Calculated properties

LiClO2 (C2/m) by r2SCAN+rVV10 → wavenumber of the lowest optical phonon at the Γ point 88 cm⁻¹, highest zone-centre phonon wavenumber with the longitudinal-optical (LO) correction 946 cm⁻¹